Q: What does DFT-PBEsol give for the (10-10) facet of V<sub>2</sub>Nb<sub>4</sub>C<sub>3</sub> (P31m) (18.2 Å film)?
A: The surface energy is 3.3 J/m2.

Task: estimate the DFT-HSE06 result for the (010) facet of ordered Rb<sub>0.5</sub>Na<sub>2.5</sub>As (Immm) (4.5 Å film).
Answer: mean distance to the nearest neighbour 2.999 Å, distance between the film's outermost nuclei 3.016 Å and shortest distance between two atoms 2.842 Å

Q: What does DFT-r2SCAN give for a neutral Ni vacancy in NiHfGe (F-43m) (24-atom cell)?
A: The mean outward shift of the defect site's first shell of neighbours is -0.064 Å and the largest shift of a host atom is 0.173 Å.

Task: estimate the DFT-HSE06 result for H<sub>3</sub>Fe<sub>2</sub>O<sub>3</sub>Cl (R-3m) (remark: doubtful).
Answer: calculated widest gap near the Fermi level 3.053 eV